DFT results

Q: What does r2SCAN shifted to the HSE06 gap give for SnP<sub>4</sub>O<sub>11</sub> (space group Cmce, no. 64)?
A: The refractive index at 589 nm for light polarized along a is 1.61, the refractive index n<sub>b</sub> at 589 nm is 1.64 and the refractive index n<sub>c</sub> at 589 nm is 1.62.

Q: What does r2SCAN+rVV10 give for Tl<sub>3</sub>O(OH) (space group C2/m, no. 12)?
A: The mean atomic volume is 20.6 Å3/atom.

Q: What does DFT-r2SCAN give for Rh2IrAl8 (space group Cm)?
A: The mean Bader effective charge Q<sub>B</sub> of Rh is -4.00 e, the mean Bader effective charge Q<sub>B</sub> of Ir is -4.67 e and the mean Bader effective charge Q<sub>B</sub> of Al is 1.59 e.

Q: What does DFT-r2SCAN give for TlAgZrF<sub>6</sub> (thallium silver zirconium fluoride) (space group P312, no. 149)?
A: The distance to the convex hull is 59 meV/atom, the cohesive energy is 4.69 eV per atom, the calculated density is 4.88 g/cm3 and the energy of formation including the spin-orbit interaction is -2.895 eV per atom.

Q: What does r2SCAN+rVV10 give for NaAgGaCl<sub>5</sub> (sodium silver gallium chloride) (space group C2/c, no. 15)?
A: The electron DOS effective mass is 0.49 mₑ, the N<sub>c</sub> at 300 K is 8.6e+18 cm^-3, the energy separation between the two lowest conduction bands is 0.76 eV, the hole effective mass is 12 mₑ, the effective hole mass for density of states calculations is 16 mₑ and the effective DOS N<sub>v</sub> (T = 300 K) is 1.6e+21 cm^-3.

Q: What does DFT-r2SCAN give for intermetallic RhPdAl<sub>2</sub> (space group P4/mmm, no. 123)?
A: The Rh 4d PDOS per atom integrated over occupied states is 8.5, the occupied Rh 4d band center relative to the Fermi level is -3.27 eV, the Pd 4d PDOS per atom integrated over occupied states is 9.3, the occupied Pd 4d band center relative to the Fermi level is -4.40 eV, the Al 3p PDOS per atom integrated over occupied states is 2.1 and the occupied Al 3p band center relative to the Fermi level is -4.62 eV.

Q: What does DFT-r2SCAN give for intermetallic AgAl (space group P-6m2, no. 187)?
A: The imaginary part of the interband dielectric function at 0.5 eV is 32, the imaginary part of the interband dielectric function at 0.75 eV is 31, the imaginary part of the interband dielectric function at 1 eV is 46, the imaginary part of the interband dielectric function at 1.25 eV is 44, the imaginary part of the interband dielectric function at 1.5 eV is 42 and the imaginary part of the interband dielectric function at 2 eV is 36.

Task: estimate the DFT-r2SCAN result for Ba<sub>2</sub>MnPoO<sub>6</sub> (space group Fm-3m, no. 225).
Answer: avg. spin mag. moment per Mn (own + induced) 3.03 Bohr magnetons

Q: What does r2SCAN+rVV10 give for C<sub>9</sub>H<sub>6</sub>Br<sub>2</sub>Cl<sub>2</sub>N<sub>4</sub>O<sub>2</sub> (space group P-1, no. 2)?
A: The C 2p PDOS per atom integrated over occupied states is 2.2, the mean energy of the filled carbon 2p states measured from the valence band edge is -6.33 eV, the H 1s PDOS per atom integrated over occupied states is 0.5, the mean energy of the filled hydrogen 1s states measured from the valence band edge is -7.96 eV, the O 2p PDOS per atom integrated over occupied states is 4.5 and the mean energy of the filled oxygen 2p states measured from the valence band edge is -4.81 eV.

Task: estimate the r2SCAN + spin-orbit coupling result for SrSn<sub>4</sub>(PO<sub>4</sub>)<sub>6</sub> (space group R-3, no. 148).
Answer: spin-splitting energy ΔE (VB) 0.00 meV, valence-band linear Rashba/Dresselhaus spin-splitting coefficient 0.00 eV Å, magnitude of the conduction-band spin splitting 0.00 meV and CB spin-splitting coefficient α 0.00 eV Å

Task: estimate the DFT-r2SCAN result for Mo<sub>2</sub>N (molybdenum nitride) (space group R-3m, no. 166).
Answer: reflectance dip wavelength 550 nm and reflectance at the local minimum of the reflection spectrum 48 %

Q: What does r2SCAN+U give for La2CoF8 (space group C2/m)?
A: The net magnetization is 0.27 Bohr magnetons per atom.

Q: What does DFT-r2SCAN give for Zr3InC (space group Cmcm)?
A: The Zr 4d partial density of states at the Fermi level per eV per Zr atom is 0.85, the In 5s partial density of states at the Fermi level per eV per In atom is 0.028, the In 5p partial density of states at the Fermi level per eV per In atom is 0.24 and the C 2p partial density of states at the Fermi level per eV per C atom is 0.065.

Task: estimate the r2SCAN+rVV10 result for Y<sub>4</sub>NiTeSe<sub>2</sub> (space group P2/m, no. 10).
Answer: plasma frequency 2.57 eV, v<sub>F</sub>,rms 3.30 ×10⁵ m/s, product of electrical resistivity ρ and carrier mean free path λ 26.3 ×10⁻¹⁶ Ω m², ħω_p,min 2.27 eV, largest principal plasma frequency 2.85 eV and product of bulk resistivity and mean free path (ρ<sub>0λ</sub>) along the optimal axis 22.0 ×10⁻¹⁶ Ω m²

Q: What does DFT-r2SCAN give for Pd<sub>6</sub>Cu<sub>5</sub>Si (palladium copper silicide) (space group Cmmm, no. 65)?
A: The mean atomic volume is 13.2 Å3/atom.

Task: estimate the DFT-HSE06 result for CsLi<sub>6</sub>NbO<sub>6</sub> (cesium lithium niobium oxide) (space group R-3m, no. 166).
Answer: calculated lowest direct bandgap 5.47 eV and calculated band gap in the presence of spin-orbit coupling 5.23 eV

Q: What does r2SCAN+U give for Rb2NiSnF6 (space group Fm-3m)?
A: The closest Ni–F contact distance is 2.02 Å, the closest Sn–F contact distance is 2.35 Å and the closest Rb–F contact distance is 3.09 Å.

Q: What does DFT-r2SCAN give for Ca2ZnIrO6 (space group C2/m, no. 12)?
A: The G-modulus is 50.2 GPa, the elastic modulus (E) is 136 GPa, the Poisson's coefficient ν is 0.35, the calculated density is 6.19 g/cm3, the bulk modulus B is 149 GPa and the universal anisotropy is 0.49.

Task: estimate the DFT-r2SCAN result for CaHf<sub>2</sub>N<sub>3</sub> (calcium hafnium nitride) (space group Immm, no. 71).
Answer: CIE 1976 lightness 53, colour parameter a* 5, CIELAB b* -4 and C* (CIELAB color) 6

Task: estimate the DFT-r2SCAN result for Ca<sub>2</sub>Au<sub>7</sub>Ge (calcium gold germanide) (space group P-4m2, no. 115).
Answer: absorption cross section per unit volume of a small sphere in water from 400 to 700 nm 27 μm²/μm³ and absorption cross section per unit volume of a small sphere in water from 700 to 1350 nm 4.3 μm²/μm³

Q: What does r2SCAN+rVV10 give for MgSb (space group Pbca)?
A: The elastic tensor component C<sub>11</sub> is 77.9 GPa, the elastic tensor component C<sub>12</sub> is 28.7 GPa, the elastic tensor component C<sub>13</sub> is 29.1 GPa, the elastic tensor component C<sub>22</sub> is 84.3 GPa, the elastic tensor component C<sub>23</sub> is 27.1 GPa and the elastic tensor component C<sub>33</sub> is 55.6 GPa.

Q: What does r2SCAN+U give for KSrMoF<sub>6</sub> (potassium strontium molybdenum fluoride) (space group P-31c, no. 163)?
A: The splitting between the top valence band and the next same-spin band is 0.00 eV.

Q: What does r2SCAN + spin-orbit coupling give for Ba<sub>2</sub>InGaO<sub>5</sub> (barium indium gallium oxide) (space group Cmc2<sub>1</sub>, no. 36)?
A: The spin-splitting energy ΔE (VB) is 66 meV and the magnitude of the conduction-band spin splitting is 0.00 meV.

Task: estimate the DFT-r2SCAN result for Au<sub>8</sub>In<sub>3</sub>Ge<sub>2</sub> (gold indium germanide) (space group C2/m, no. 12).
Answer: electric field gradient V<sub>zz</sub> at Ge 13.0 ×10²¹ V/m², Ge-site field-gradient asymmetry parameter 0.23, abs(C<sub>Q</sub>) for Ge 61.7 MHz and highest-frequency Ge NQR line 10.2 MHz

Task: estimate the r2SCAN+rVV10 result for Fr3RhCl6 (space group C2/m).
Answer: closest Rh–Cl contact distance 2.35 Å and closest Fr–Cl contact distance 3.28 Å

Q: What does DFT-r2SCAN give for RbCaIrH6 (space group F-43m)?
A: The electron band mass is 0.70 mₑ.

Q: What does r2SCAN+U give for Sr3LaFe2Ta2O12 (space group P1)?
A: The electron band mass is 3.70 mₑ.

Task: estimate the DFT-r2SCAN result for CaPb<sub>3</sub>Zr<sub>4</sub>O<sub>12</sub> (calcium lead zirconium oxide) (space group P1, no. 1).
Answer: electric field gradient V<sub>zz</sub> at Ca 1.61 ×10²¹ V/m², Ca-site field-gradient asymmetry parameter 0.43, abs(C<sub>Q</sub>) for Ca 1.59 MHz and highest-frequency Ca NQR line 0.334 MHz

Task: estimate the r2SCAN shifted to the HSE06 gap result for KAl(SO<sub>4</sub>)<sub>2</sub> (space group C2/m, no. 12).
Answer: long-wavelength index of refraction 1.55, ε<sub>inf</sub> 2.41, refractive index at 589 nm 1.56, birefringence in the long-wavelength limit 0.020, double refraction for 589 nm light 0.020 and Abbe no. 92
Experiment gives KAl(SO4)2 (P321) a refractive index of 1.545 (at 589 nm, only one index listed).

Q: What does DFT-r2SCAN give for MgZr2Pd2Zn2 (space group C2/m)?
A: The CIE 1976 lightness is 79, the colour parameter a* is 1, the CIELAB b* is 7 and the C* (CIELAB color) is 7.

Task: estimate the DFT-r2SCAN result for Cu<sub>2</sub>AuSiSe<sub>4</sub> (space group I-42m, no. 121).
Answer: average QTAIM atomic volume of Cu 14.7 Å^3, average QTAIM atomic volume of Au 25.4 Å^3, average QTAIM atomic volume of Si 9.4 Å^3 and average QTAIM atomic volume of Se 27.3 Å^3

Q: What does r2SCAN+rVV10 give for SrLa<sub>2</sub>MgN (strontium lanthanum magnesium nitride) (space group P4/mmm, no. 123)?
A: The unscreened Drude plasma frequency ħω_p is 3.07 eV, the lowest bare plasma energy over all polarisations is 3.01 eV, the energy of the lowest plasmon mode is 10.39 eV, the LSPR quality factor −ε′/ε″ (λ = 633 nm) is 0.06, the total solar absorptance of an opaque surface is 48 % and the fraction of daylight transmitted by a 10-nm-thick film is 37 %.